Formula  Space group  System  Method  Remark  Result
LuVBiO (lutetium vanadium bismuth oxide)  Pmma, No. 51  -  SevenNet-l3i5 (machine-learned potential)  doubtful: it relaxed to a cell whose proportions differ from the given one's by over 8%  highest zone-center phonon frequency of the computed cell 521.7 1/cm
RbGaHf$_2$O$_6$ (rubidium gallium hafnium oxide)  P4/mmm, No. 123  at 5 GPa  HSE06@PBE  -  calculated min. direct gap 3.452 eV